Relaxed structures from a DFT study of Pt on Ga's site in Ga3AlAs4 (P-43m)

They can include metastable forms and reference structures, such as a clean host or a free molecule. Learned potentials proposed many of the starting structures, and made any amorphous part.

A periodic cell (Al12As48Ga35Pt, charge -1, atomic moments summing to 1.3 μB), relaxed in r2SCAN:
96
Lattice="5.6712 11.3425 5.6712 5.6712 5.6712 -11.3425 -5.6712 11.3425 -5.6712" pbc="T T T"
Al 0.018 17.05 -16.975
As 1.415 18.439 -15.514
Ga 2.832 11.358 -14.179
Ga 0.001 14.197 -14.174
As 1.423 15.609 -12.757
As 4.25 24.107 -12.76
Al 5.638 11.363 -11.351
Ga 2.831 19.866 -11.357
Ga 2.825 8.556 -11.343
Al -0.011 11.36 -11.348
Ga 2.832 14.189 -11.346
Al 0.001 17.022 -11.34
Al 5.671 22.7 -11.34
As 4.191 10.008 -9.966
As 7.082 12.747 -9.919
As 1.379 12.801 -9.935
As -1.427 15.613 -9.917
As 4.261 15.6 -9.923
As 1.426 18.435 -9.922
As 4.251 21.28 -9.931
Pt 5.599 8.579 -8.6
Ga 2.861 5.704 -8.482
Ga 0.01 8.514 -8.508
Ga 8.483 11.315 -8.482
Ga -2.83 11.352 -8.498
Ga 2.797 11.373 -8.538
Ga -0.021 14.201 -8.501
Ga 5.674 14.175 -8.503
Ga 2.838 17.018 -8.504
Ga 8.517 17.026 -8.489
Ga 5.662 19.865 -8.518
Ga 2.83 22.697 -8.512
As 4.33 7.102 -7.109
As 1.43 9.929 -7.09
As 7.063 9.858 -7.116
As 4.249 12.749 -7.099
As -1.416 12.769 -7.077
As 1.417 15.603 -7.081
As 7.089 15.602 -7.082
As 4.26 18.436 -7.085
As 9.925 18.449 -7.063
As 1.415 21.274 -7.087
As 7.064 21.285 -7.106
As 4.243 24.119 -7.09
Ga 2.829 2.851 -5.666
Al 0.002 5.679 -5.668
Ga -2.828 8.523 -5.671
Ga 2.871 8.481 -5.708
Al 0.012 11.344 -5.681
Al 5.682 11.315 -5.706
Ga 2.84 14.171 -5.676
Ga 8.516 14.188 -5.662
Al -0.002 17.014 -5.66
Al 5.682 17.025 -5.662
Ga 2.837 19.855 -5.67
Ga -2.859 14.155 -5.632
As 1.428 7.092 -4.262
As -1.392 9.929 -4.265
As 4.256 9.925 -4.269
As 1.42 12.759 -4.251
As 7.079 12.758 -4.27
As 4.254 15.602 -4.26
As 7.101 18.443 -4.255
As 4.255 21.277 -4.253
As -1.421 15.598 -4.249
As 9.927 15.616 -4.248
As 1.416 18.438 -4.249
Ga 0.014 8.516 -2.853
Ga 0.003 2.843 -2.816
Ga 2.82 5.671 -2.823
Ga 5.669 8.509 -2.841
Ga -2.818 11.34 -2.846
Ga 2.846 11.338 -2.838
Ga -0.001 14.18 -2.83
Ga 5.672 14.181 -2.84
Ga 2.84 17.019 -2.832
Ga 0.003 19.861 -2.824
As 1.412 4.259 -1.39
As -1.416 7.12 -1.44
As 4.256 7.087 -1.411
As 1.425 9.926 -1.413
As -1.407 12.755 -1.408
As 4.255 12.765 -1.414
As 1.417 15.605 -1.411
As 7.084 15.608 -1.42
As 4.257 18.44 -1.416
As 1.413 21.289 -1.404
Ga 2.834 8.498 0.013
Al 0.01 11.345 0.003
Al 5.673 11.349 0.005
Ga 2.84 14.187 0.008
As 4.254 9.933 1.421
As 1.422 12.764 1.424
As 7.086 12.767 1.424
As 4.26 15.606 1.424
As 1.417 18.448 1.413

A periodic cell (Al12As48Ga35Pt, charge -3), relaxed in r2SCAN:
96
Lattice="5.6712 11.3425 5.6712 5.6712 5.6712 -11.3425 -5.6712 11.3425 -5.6712" pbc="T T T"
As 1.387 18.451 -15.57
Ga 2.827 11.35 -14.167
Ga 0.002 14.207 -14.179
Ga 2.813 22.651 -14.109
As 4.252 12.764 -12.756
As 1.413 15.635 -12.77
As 4.222 18.428 -12.766
Al 0.001 11.356 -11.353
Ga 2.809 14.186 -11.374
Al -0.058 17.034 -11.369
Al 5.649 17.018 -11.361
Ga 2.805 19.919 -11.381
Ga 2.864 8.576 -11.309
Al 5.618 11.307 -11.316
Al 5.673 22.705 -11.339
As 1.413 18.435 -9.96
As 4.29 9.895 -9.898
As 7.083 12.726 -9.917
As 1.404 12.78 -9.941
As -1.425 15.594 -9.91
As 4.245 15.59 -9.938
As 7.076 18.419 -9.927
As 4.266 21.279 -9.923
Ga 2.858 11.31 -8.586
Ga 0.037 8.501 -8.51
Pt 5.671 8.493 -8.506
Ga -2.81 11.335 -8.502
Ga -0.008 14.168 -8.527
Ga 5.667 14.159 -8.513
Ga 2.817 17.02 -8.53
Ga 8.515 17.022 -8.49
Ga 5.667 19.867 -8.511
Ga 2.84 22.702 -8.516
Ga 2.858 5.699 -8.434
As 4.287 7.109 -7.112
As 1.459 9.913 -7.095
As 7.049 9.898 -7.118
As 4.253 12.73 -7.102
As -1.384 12.751 -7.101
As 1.413 15.59 -7.098
As 7.09 15.586 -7.084
As 4.252 18.422 -7.097
As 9.922 18.431 -7.058
As 1.412 21.269 -7.1
As 7.069 21.272 -7.098
As 4.25 24.117 -7.088
Ga 2.825 2.841 -5.659
Ga 2.859 8.422 -5.698
Ga -2.817 8.513 -5.68
Al 0.022 11.312 -5.704
Al 5.718 11.317 -5.7
Ga 2.843 14.158 -5.692
Al -0.019 16.987 -5.673
Al 5.687 17.023 -5.664
Ga 2.837 19.846 -5.68
Al -0.005 5.66 -5.65
Al -5.616 11.368 -5.647
Ga -2.858 14.093 -5.644
Ga 8.534 14.191 -5.646
As -1.382 9.912 -4.269
As 4.256 9.911 -4.285
As 1.413 12.748 -4.263
As -1.445 15.59 -4.259
As 4.254 15.591 -4.264
As 1.416 18.411 -4.272
As 7.117 18.424 -4.259
As 4.268 21.259 -4.264
As 1.396 7.077 -4.23
As 7.074 12.776 -4.249
As 9.931 15.636 -4.245
Ga 5.663 8.494 -2.858
Ga 2.835 11.307 -2.855
Ga -2.857 11.362 -2.915
Ga 0 2.827 -2.806
Ga 2.802 5.644 -2.826
Ga -0.015 8.485 -2.838
Ga -0.029 14.166 -2.846
Ga 5.663 14.174 -2.815
Ga 2.84 17.005 -2.835
Ga 0.026 19.851 -2.838
As 1.414 4.237 -1.381
As 4.243 7.077 -1.42
As 1.406 9.914 -1.416
As 4.235 12.738 -1.419
As 1.404 15.591 -1.419
As 7.061 15.586 -1.402
As 4.267 18.423 -1.421
As -1.397 18.455 -1.422
As 1.429 21.266 -1.429
Ga 2.816 8.482 0.013
Al 5.669 11.337 0.004
Ga 2.827 14.17 0.005
As 4.25 9.918 1.416
As 7.088 12.748 1.427
As 4.245 15.587 1.43
As 1.424 18.444 1.416

A periodic cell (Al12As48Ga35Pt, charge -2, atomic moments summing to 0.7 μB), relaxed in r2SCAN:
96
Lattice="5.6712 11.3425 5.6712 5.6712 5.6712 -11.3425 -5.6712 11.3425 -5.6712" pbc="T T T"
As 1.369 18.368 -15.576
Ga 2.834 11.337 -14.171
Ga 0.004 14.184 -14.177
As 1.423 15.598 -12.76
As 4.221 18.412 -12.755
Ga 2.817 14.161 -11.354
Al -0.015 17.021 -11.361
Al 5.65 17.002 -11.351
Ga 2.844 8.55 -11.332
Al 5.62 11.305 -11.326
Ga 2.822 19.885 -11.341
Al 5.672 22.681 -11.335
As 4.244 9.903 -9.921
As 7.074 12.715 -9.918
As 1.393 12.764 -9.927
As -1.422 15.599 -9.92
As 4.249 15.572 -9.927
As 1.421 18.416 -9.929
As 7.077 18.407 -9.921
As 4.27 21.263 -9.909
Pt 5.726 8.551 -8.56
Ga 2.844 11.317 -8.567
Ga 2.886 5.705 -8.469
Ga 0.027 8.492 -8.51
Ga 5.666 14.144 -8.502
Ga -0.024 14.163 -8.517
Ga 2.823 16.989 -8.507
Ga 8.514 17.005 -8.491
Ga 5.668 19.845 -8.502
Ga 2.839 22.682 -8.502
Ga 8.459 11.285 -8.446
As 4.355 7.125 -7.141
As 1.445 9.912 -7.095
As -1.413 12.74 -7.084
As 4.247 12.721 -7.089
As 1.401 15.569 -7.086
As 7.086 15.577 -7.084
As 4.253 18.406 -7.088
As 9.923 18.42 -7.066
As 1.409 21.25 -7.089
As 7.068 21.262 -7.101
As 4.25 24.103 -7.083
As 7.048 9.897 -7.035
Ga 2.83 2.835 -5.66
Al 0.005 5.66 -5.657
Ga 2.882 8.449 -5.719
Al -5.639 11.316 -5.679
Al 0.012 11.309 -5.69
Al 5.702 11.336 -5.659
Ga 2.837 14.146 -5.678
Ga 8.519 14.167 -5.655
Al -0.028 16.967 -5.663
Al 5.681 17.002 -5.658
Ga 2.831 19.828 -5.674
Al 5.669 22.682 -5.678
Ga -2.883 14.096 -5.629
As 1.428 7.074 -4.256
As -1.391 9.899 -4.269
As 4.251 9.912 -4.271
As 1.41 12.735 -4.253
As 4.254 15.574 -4.253
As 9.928 15.599 -4.255
As 1.405 18.394 -4.268
As 7.109 18.417 -4.261
As 4.263 21.247 -4.263
As 7.082 12.771 -4.227
As -1.454 15.566 -4.242
Ga 0.004 8.484 -2.853
Ga 5.66 8.487 -2.85
Ga -2.847 11.327 -2.888
Ga -0.002 2.818 -2.813
Ga 2.811 5.642 -2.826
Ga 2.833 11.306 -2.839
Ga -0.025 14.148 -2.83
Ga 5.679 14.182 -2.805
Ga 2.835 16.99 -2.836
Ga 0.001 19.817 -2.84
Ga 2.85 22.662 -2.836
As 1.409 4.231 -1.386
As -1.411 7.087 -1.424
As 4.249 7.062 -1.415
As 1.407 9.902 -1.408
As 4.247 12.739 -1.415
As 1.408 15.576 -1.415
As 7.096 15.606 -1.406
As -1.42 18.413 -1.418
As 4.264 18.409 -1.424
As 1.421 21.234 -1.444
Ga 2.82 8.468 0.011
Al 5.667 11.324 0.006
Ga 2.83 14.157 0.01
Ga 2.849 19.838 -0.013
As 4.247 9.901 1.417
As 7.085 12.742 1.423
As 4.253 15.582 1.423
As 1.425 18.427 1.414

A periodic cell (Al12As48Ga35Pt, atomic moments summing to 0.6 μB), relaxed in r2SCAN:
96
Lattice="5.6712 11.3425 5.6712 5.6712 5.6712 -11.3425 -5.6712 11.3425 -5.6712" pbc="T T T"
As 1.314 18.466 -15.586
Ga 0.007 14.177 -14.181
Ga 2.782 17.047 -14.198
As 1.418 15.594 -12.759
As 4.221 18.435 -12.762
As 4.215 24.072 -12.765
Ga 2.874 8.524 -11.359
Al 5.653 22.675 -11.351
Al 0.013 11.342 -11.344
Ga -2.831 14.173 -11.344
Ga 2.84 14.185 -11.346
Al 0.03 16.942 -11.259
Al 5.647 17.021 -11.345
Ga 2.792 19.839 -11.337
As 4.338 9.985 -10.016
As 1.432 12.753 -9.924
As 7.073 12.771 -9.935
As -1.417 15.551 -9.885
As 4.251 15.601 -9.915
As 1.424 18.415 -9.888
As 7.077 18.434 -9.934
As 4.24 21.266 -9.927
Ga 2.911 5.702 -8.485
Ga 0.028 8.512 -8.507
Pt 5.544 8.524 -8.512
Ga 2.893 11.332 -8.529
Ga 8.428 11.303 -8.508
Ga 0.004 14.147 -8.474
Ga 5.673 14.183 -8.498
Ga 2.846 17.005 -8.472
Ga 0.002 19.846 -8.489
Ga 5.668 19.848 -8.507
Ga 2.839 22.685 -8.5
As 1.464 9.924 -7.098
As 6.987 9.873 -7.085
As -1.433 12.738 -7.066
As 4.261 12.765 -7.077
As 1.41 15.591 -7.066
As 7.092 15.603 -7.081
As 4.273 18.429 -7.066
As 1.421 21.268 -7.078
As 7.094 21.279 -7.1
As 4.265 24.101 -7.088
As 4.374 7.043 -6.995
Al 0.012 5.683 -5.676
Ga 2.884 8.503 -5.672
Al 0.022 11.337 -5.681
Ga -2.885 14.174 -5.667
Ga 2.84 14.179 -5.659
Ga 8.506 14.175 -5.668
Al -0.024 17 -5.658
Ga 2.837 19.845 -5.664
Al 5.653 11.348 -5.644
Al 5.706 17.027 -5.647
As 1.428 7.1 -4.262
As -1.435 9.958 -4.278
As 4.268 15.607 -4.25
As 9.935 15.593 -4.26
As 1.408 18.418 -4.257
As 4.268 21.264 -4.257
As 4.253 9.934 -4.224
As 1.414 12.763 -4.246
As 7.091 12.763 -4.244
As -1.455 15.586 -4.247
As 7.144 18.449 -4.24
Ga -0.004 8.55 -2.867
Ga 2.843 5.675 -2.84
Ga 2.833 11.357 -2.816
Ga -0.021 14.175 -2.832
Ga 5.685 14.197 -2.826
Ga 2.839 17.015 -2.833
Ga -0.022 19.822 -2.84
Ga 2.84 22.671 -2.842
As -1.427 7.133 -1.471
As 1.412 4.266 -1.439
As 4.247 7.089 -1.406
As 1.404 9.941 -1.413
As 4.264 12.774 -1.407
As 1.409 15.597 -1.423
As 7.118 15.621 -1.413
As 4.266 18.437 -1.425
As 1.408 21.253 -1.432
Al 0.007 5.743 -0.084
Ga 2.828 8.514 0.003
Al 5.673 11.341 0.004
Ga 2.832 14.186 0
Ga 2.838 19.85 -0.013
As 4.253 9.924 1.414
As 7.093 12.754 1.412
As 4.259 15.607 1.404
As 1.407 18.431 1.395
Ga 2.826 11.339 2.824
Ga 5.674 14.181 2.817
Ga 2.831 17.023 2.815
As 4.254 12.759 4.228
Al 5.655 11.332 5.643

A periodic cell (Al12As48Ga35Pt, charge +2, atomic moments summing to 0.6 μB), relaxed in r2SCAN:
96
Lattice="5.6712 11.3425 5.6712 5.6712 5.6712 -11.3425 -5.6712 11.3425 -5.6712" pbc="T T T"
As 1.412 18.468 -15.556
Ga -0.005 14.186 -14.177
Ga 2.853 17.017 -14.142
As 4.245 12.762 -12.754
As 1.414 15.603 -12.76
As 4.243 24.107 -12.748
Al -0.014 11.354 -11.335
Ga 2.844 14.196 -11.333
Al 0.03 17.027 -11.335
Ga 2.859 19.821 -11.318
As 4.242 9.923 -9.915
As 1.415 12.772 -9.934
As 7.086 12.77 -9.918
As -1.422 15.611 -9.936
As 4.259 15.61 -9.919
As 1.42 18.438 -9.906
As 4.255 21.29 -9.919
As 7.08 24.115 -9.923
Ga -0.02 8.522 -8.504
Pt 5.656 8.531 -8.513
Ga -2.851 11.362 -8.513
Ga 2.808 11.367 -8.475
Ga 0.007 14.207 -8.498
Ga 5.675 14.194 -8.501
Ga 2.846 17.018 -8.491
Ga 5.672 19.847 -8.505
Ga 2.827 22.692 -8.499
As 4.264 7.121 -7.107
As 1.394 9.939 -7.081
As 7.09 9.885 -7.103
As -1.43 12.771 -7.092
As 4.256 12.77 -7.092
As 1.42 15.61 -7.075
As 7.088 15.613 -7.085
As 4.253 18.447 -7.078
As 1.411 21.281 -7.08
As 7.081 21.297 -7.091
As 4.253 24.113 -7.09
Ga 2.834 2.845 -5.68
Al -0.01 5.693 -5.683
Ga -2.847 8.52 -5.666
Ga 2.818 8.552 -5.661
Al 5.638 11.341 -5.673
Al -0.01 11.372 -5.658
Ga -2.826 14.224 -5.678
Ga 2.834 14.185 -5.662
Ga 8.495 14.188 -5.677
Al 0.013 17.04 -5.663
Al 5.661 17.017 -5.675
Al 11.306 17.034 -5.67
Ga 8.48 19.837 -5.693
Ga 2.83 19.866 -5.667
As 1.415 7.094 -4.258
As -1.42 9.933 -4.256
As 7.093 12.752 -4.271
As -1.4 15.603 -4.255
As 4.252 15.608 -4.254
As 9.921 15.608 -4.25
As 7.068 18.45 -4.254
As 4.25 9.93 -4.244
As 1.421 12.766 -4.249
As 1.42 18.455 -4.24
As 4.243 21.284 -4.248
Ga 5.663 14.178 -2.855
Ga -2.823 17.023 -2.867
Ga 8.482 17.02 -2.868
Ga -0.004 2.852 -2.847
Ga -2.833 5.682 -2.846
Ga 2.846 5.694 -2.836
Ga 0.008 8.526 -2.819
Ga 5.674 8.519 -2.824
Ga 2.84 11.364 -2.824
Ga 0.017 14.191 -2.828
Ga 2.832 17.027 -2.834
Ga -0.014 19.866 -2.833
As 1.417 4.265 -1.427
As 4.259 7.095 -1.41
As 1.427 9.935 -1.409
As -1.395 12.766 -1.411
As 4.258 12.779 -1.411
As 1.422 15.612 -1.414
As 7.08 15.606 -1.416
As 4.241 18.451 -1.417
As 1.412 21.292 -1.403
Al 0.025 5.687 -0.006
Ga 2.847 8.515 0.003
Al 0.015 11.345 0.013
Al 5.671 11.359 -0.001
Ga 2.838 14.196 0.001
Al 0.002 17.021 -0.003
As 4.257 9.94 1.416
As 1.425 12.774 1.419
As 7.082 12.78 1.413
As 4.26 15.615 1.41
Ga 2.832 11.344 2.83
As 4.249 12.779 4.244

A periodic cell (Al6As24Ga17Pt, atomic moments summing to 0.6 μB), relaxed in r2SCAN:
48
Lattice="-5.6712 -5.6712 5.6712 -5.6712 5.6712 5.6712 -5.6712 0 -11.3425" pbc="T T T"
Ga -8.429 -0.015 -8.498
As -6.99 1.417 -7.079
As -9.874 4.16 -7.115
Ga -8.567 -2.873 -5.663
Al -11.287 -0.003 -5.672
Ga -8.44 2.797 -5.655
Al -5.696 -0.057 -5.604
As -10.001 -4.38 -4.349
As -12.741 4.199 -4.254
As -12.623 -1.465 -4.209
As -7.162 -1.461 -4.205
As -9.901 1.411 -4.241
As -4.277 1.372 -4.202
Pt -11.169 -2.891 -2.831
Ga -5.712 -2.849 -2.777
Ga -14.121 -0.065 -2.821
Ga -8.574 -0.038 -2.784
Ga -2.841 -0.043 -2.811
Ga -11.337 2.794 -2.809
Ga -5.676 2.796 -2.775
As -7.145 -4.276 -1.387
As -4.267 -1.446 -1.379
As -12.778 1.406 -1.386
As -7.111 1.37 -1.369
As -9.949 4.215 -1.364
As -10.072 -1.36 -1.3
Ga -8.58 -2.852 0.029
Al -5.669 -0.032 0.034
Ga -8.516 2.802 0.041
Al -11.401 0.065 0.125
As -7.107 -1.442 1.438
As -4.217 1.369 1.426
As -7.081 4.212 1.447
As -12.761 -1.438 1.488
As -9.932 1.426 1.501
Ga -5.658 -2.872 2.832
Ga -5.643 2.77 2.829
Ga -14.248 -0.031 2.858
Ga -8.512 -0.032 2.876
As -4.241 -1.426 4.24
As -7.07 -4.296 4.251
As -9.911 -1.448 4.31
As -7.08 1.384 4.275
Al -5.67 5.54 5.587
Ga -8.436 -2.875 5.715
Al -11.367 -0.024 5.695
Ga -8.515 2.791 5.691
As -9.906 1.357 7.104

A periodic cell (Al6As24Ga17Pt, charge +2, net moment 1 μB), relaxed in HSE06:
48
Lattice="-5.6712 -5.6712 5.6712 -5.6712 5.6712 5.6712 -5.6712 0 -11.3425" pbc="T T T"
As -7.089 -1.407 -9.922
As -7.17 1.506 -7.066
As -9.958 4.285 -7.048
Ga -8.435 -2.773 -5.742
Al -11.306 -0.022 -5.651
Al -5.622 0.051 -5.701
Ga -8.574 2.899 -5.603
As -9.84 -4.169 -4.269
As -7.055 -1.387 -4.294
As -12.752 -1.478 -4.178
As -9.945 1.413 -4.236
Ga -8.478 0.004 -2.896
Pt -11.34 -2.923 -2.836
Ga -14.206 0.008 -2.777
Ga -2.832 -0.021 -2.837
Ga -5.665 2.828 -2.82
Ga -11.34 2.857 -2.835
As -9.94 -1.479 -1.482
As -4.248 -1.426 -1.417
As -12.737 1.416 -1.435
As -7.105 1.403 -1.423
As -9.921 4.265 -1.419
Ga -8.476 -2.903 0.002
Al -11.378 -0.02 -0.017
Al -5.681 -0.013 -0.017
Ga -8.505 2.831 -0.003
As -9.916 -4.247 1.431
As -12.757 -1.405 1.435
As -7.104 -1.416 1.397
As -9.916 1.381 1.388
As -4.296 1.415 1.421
As -7.085 4.242 1.419
Ga -5.671 -2.841 2.817
Ga -8.505 -0.012 2.835
Ga -2.849 0.015 2.789
Ga -11.315 2.839 2.805
Ga -14.153 0.011 2.884
Ga -5.69 2.835 2.864
As -7.091 -4.245 4.241
As -4.253 -1.404 4.241
As -12.709 1.419 4.247
As -9.91 -1.416 4.272
As -7.089 1.38 4.283
Al -5.717 -5.621 5.701
Ga -8.532 -2.899 5.666
Al -11.331 -0.013 5.688
Ga -8.504 2.83 5.672
As -9.908 1.406 7.092

A periodic cell (Al6As24Ga17Pt, charge +1), relaxed in HSE06:
48
Lattice="-5.6712 -5.6712 5.6712 -5.6712 5.6712 5.6712 -5.6712 0 -11.3425" pbc="T T T"
As -7.086 -1.368 -9.91
As -7.241 1.577 -7.024
As -9.976 4.293 -7.031
Ga -8.377 -2.788 -5.786
Al -5.66 0.098 -5.728
Al -11.352 -5.575 -5.615
Al -11.32 -0.067 -5.614
Ga -8.63 2.887 -5.56
As -9.755 -4.111 -4.319
As -7.039 -1.379 -4.312
As -9.974 1.4 -4.206
As -12.732 -1.523 -4.126
Ga -8.495 -0.031 -2.887
Pt -11.334 -3.064 -2.846
Ga -14.194 -0.025 -2.787
Ga -2.833 -0.014 -2.836
Ga -5.665 2.828 -2.828
Ga -11.34 2.872 -2.836
As -9.961 -1.526 -1.535
As -12.706 1.399 -1.468
As -4.251 -1.425 -1.413
As -7.116 1.402 -1.437
As -9.925 4.303 -1.43
Al -11.363 -0.064 -0.053
Ga -8.491 -2.887 -0.023
Al -5.69 -0.004 -0.015
Ga -8.517 2.844 -0.018
As -9.913 -4.246 1.42
As -12.761 -1.413 1.429
As -7.109 -1.42 1.395
As -9.925 1.373 1.369
As -4.299 1.413 1.423
As -7.085 4.244 1.418
Ga -5.673 -2.838 2.828
Ga -14.146 0.038 2.843
Ga -8.505 -0.002 2.836
Ga -2.853 0.046 2.835
Ga -11.317 2.841 2.796
Ga -5.689 2.836 2.873
As -4.246 -1.41 4.246
As -12.707 1.418 4.247
As -7.096 -4.244 4.253
As -9.905 -1.421 4.275
As -7.08 1.371 4.304
Ga -8.519 -2.883 5.694
Al -11.323 -0.005 5.688
Ga -8.492 2.844 5.688
As -9.899 1.407 7.107

A periodic cell (Al6As24Ga17Pt, net moment 1 μB), relaxed in HSE06:
48
Lattice="-5.6712 -5.6712 5.6712 -5.6712 5.6712 5.6712 -5.6712 0 -11.3425" pbc="T T T"
As -7.066 -1.35 -9.905
Ga -8.482 0.092 -8.486
As -9.882 -1.39 -7.1
As -7.196 1.585 -6.981
As -9.956 4.283 -7.049
Ga -8.37 -2.803 -5.787
Al -5.674 0.095 -5.694
Al -11.323 -5.576 -5.64
Al -11.333 -0.07 -5.63
Ga -8.626 2.873 -5.552
As -9.795 -4.095 -4.353
As -7.046 -1.388 -4.288
As -12.728 -1.56 -4.217
As -9.973 1.378 -4.195
Pt -11.332 -3.038 -2.836
Ga -14.142 -0.071 -2.829
Ga -8.529 -0.075 -2.835
Ga -2.828 -0.007 -2.832
Ga -5.688 2.838 -2.834
Ga -11.333 2.867 -2.833
As -12.691 1.378 -1.47
As -9.948 -1.559 -1.441
As -4.242 -1.42 -1.402
As -7.118 1.398 -1.434
As -9.93 4.321 -1.428
Ga -8.471 -2.85 0.03
Al -11.335 -0.068 -0.029
Al -5.677 0.008 -0.003
Ga -8.517 2.856 -0.024
As -9.911 -4.242 1.436
As -12.783 -1.394 1.441
As -7.067 -1.409 1.431
As -9.922 1.397 1.383
As -4.27 1.43 1.413
As -7.082 4.25 1.415
Ga -5.634 -2.83 2.843
Ga -8.499 0.011 2.839
Ga -14.179 0.088 2.825
Ga -11.32 2.843 2.819
Ga -5.676 2.838 2.861
As -7.083 -4.242 4.241
As -9.93 -1.408 4.251
As -12.725 1.433 4.266
As -7.074 1.393 4.298
Ga -8.526 -2.852 5.648
Al -11.323 0.009 5.683
Ga -8.479 2.855 5.704
As -9.881 1.399 7.112

A periodic cell (Al6As24Ga17Pt, charge -1, net moment 2 μB), relaxed in HSE06:
48
Lattice="-5.6712 -5.6712 5.6712 -5.6712 5.6712 5.6712 -5.6712 0 -11.3425" pbc="T T T"
As -7.079 -1.379 -9.91
Ga -8.511 0.026 -8.47
As -9.925 -1.423 -7.079
As -9.932 4.259 -7.078
As -7.169 1.464 -7.024
Al -11.316 -5.634 -5.66
Ga -8.446 -2.848 -5.72
Al -5.694 0.039 -5.682
Al -11.348 -0.031 -5.637
Ga -8.562 2.823 -5.625
As -9.835 -4.214 -4.322
As -7.079 -1.412 -4.264
As -12.714 -1.474 -4.201
As -9.95 1.405 -4.219
Ga -14.157 -0.033 -2.851
Pt -11.336 -3.016 -2.842
Ga -5.674 -2.831 -2.841
Ga -8.525 -0.036 -2.822
Ga -2.832 0.007 -2.835
Ga -11.34 2.845 -2.836
As -9.971 -1.475 -1.467
As -12.728 1.406 -1.453
As -4.251 -1.414 -1.413
As -7.095 1.421 -1.43
As -9.932 4.292 -1.43
Ga -8.518 -2.818 -0.024
Al -11.335 -0.031 -0.03
Al -5.676 0.013 -0.001
Ga -8.517 2.853 -0.019
As -9.915 -4.249 1.411
As -12.756 -1.425 1.412
As -7.092 -1.409 1.414
As -9.929 1.416 1.402
As -4.255 1.418 1.415
As -7.087 4.256 1.416
Ga -11.333 -2.832 2.827
Ga -5.675 -2.83 2.844
Ga -14.169 0.024 2.801
Ga -8.505 0.015 2.836
Ga -5.663 2.838 2.84
As -7.093 -4.247 4.261
As -9.92 -1.409 4.26
As -12.753 1.419 4.256
As -7.081 1.416 4.271
Ga -8.491 -2.817 5.694
Al -11.336 0.013 5.675
Ga -8.493 2.854 5.69
As -9.915 1.423 7.102

A periodic cell (Al6As24Ga17Pt, charge -3), relaxed in HSE06:
48
Lattice="-5.6712 -5.6712 5.6712 -5.6712 5.6712 5.6712 -5.6712 0 -11.3425" pbc="T T T"
As -7.068 -1.404 -9.922
Ga -8.477 -0.009 -8.421
As -9.925 -1.456 -7.051
As -7.027 1.42 -7.13
Al -5.736 -0.015 -5.685
Ga -8.47 2.733 -5.727
Ga -8.521 -2.934 -5.635
As -4.24 1.395 -4.294
As -9.956 -4.256 -4.234
As -7.103 -1.451 -4.234
As -12.715 -1.447 -4.243
As -9.922 1.391 -4.25
Pt -11.328 -2.843 -2.853
Ga -5.69 -2.841 -2.811
Ga -8.531 -0.038 -2.783
Ga -2.826 0.008 -2.845
Ga -11.331 2.802 -2.844
As -15.56 -1.45 -1.45
As -7.121 -4.272 -1.425
As -9.951 -1.45 -1.446
As -4.25 -1.408 -1.407
As -12.739 1.392 -1.437
As -7.055 1.438 -1.433
As -9.926 4.269 -1.434
Ga -8.526 -2.773 -0.034
Al -16.931 -0.016 0
Al -11.29 -0.03 -0.04
Al -5.661 0.022 0.015
Ga -8.511 2.844 -0.025
As -12.737 -1.46 1.359
As -7.07 -1.409 1.439
As -9.937 1.44 1.422
As -4.202 1.399 1.41
As -7.073 4.262 1.391
Ga -14.184 -0.013 2.734
Ga -11.319 -2.833 2.788
Ga -8.498 0.034 2.831
Ga -5.632 2.832 2.796
Ga -5.675 -2.834 2.867
As -9.925 -1.41 4.222
As -7.054 1.441 4.235
As -7.081 -4.279 4.276
Al -11.334 0.023 5.642
Ga -8.466 -2.776 5.687
Al -5.701 -0.031 5.696
Ga -8.483 2.844 5.678
As -9.937 1.438 7.088
Ga -8.462 -0.035 8.438

A periodic cell (Al6As24Ga17Pt, charge -2, net moment 1 μB), relaxed in HSE06:
48
Lattice="-5.6712 -5.6712 5.6712 -5.6712 5.6712 5.6712 -5.6712 0 -11.3425" pbc="T T T"
As -7.069 -1.388 -9.92
Ga -8.476 0.038 -8.456
As -9.89 -1.435 -7.078
As -7.097 1.501 -7.093
Ga -8.45 -2.896 -5.703
Al -5.715 0.039 -5.709
Ga -8.542 2.775 -5.661
Al -11.361 -0.079 -5.637
As -9.907 -4.187 -4.302
As -7.071 -1.426 -4.266
As -4.245 1.402 -4.271
As -9.947 1.364 -4.225
Pt -11.304 -2.851 -2.832
Ga -8.524 -0.068 -2.794
Ga -2.829 -0.007 -2.847
Ga -11.333 2.82 -2.845
As -12.711 1.366 -1.461
As -7.095 -4.255 -1.422
As -9.893 -1.492 -1.385
As -4.249 -1.416 -1.408
As -7.079 1.42 -1.439
As -9.928 4.288 -1.441
Ga -8.473 -2.811 0.027
Al -11.295 -0.057 -0.03
Al -16.959 0.023 0.004
Al -5.668 0.014 0.005
Ga -8.513 2.848 -0.032
As -12.773 -1.432 1.389
As -9.928 1.424 1.402
As -4.236 1.41 1.404
As -7.076 4.252 1.396
As -7.047 -1.409 1.452
Ga -11.348 -2.833 2.795
Ga -14.196 0.043 2.76
Ga -8.497 0.024 2.831
Ga -11.34 2.835 2.837
Ga -5.657 2.822 2.823
Ga -5.644 -2.84 2.86
As -7.082 -4.273 4.248
As -9.943 -1.409 4.213
As -4.253 4.236 4.245
As -7.062 1.407 4.269
Ga -8.519 -2.819 5.631
Al -11.333 0.015 5.652
Ga -8.482 2.843 5.686
As -7.084 -1.539 7.071
As -9.908 1.408 7.095
Ga -8.459 -0.079 8.454
